Computed values

Mo2SeTe3 [P3m1] by rVV10 -> volume 25.2 Å³ per atom
MoPN3 [Amm2] by PET-OMAD-S (machine-learned potential) -> volume 13.3 Å³ per atom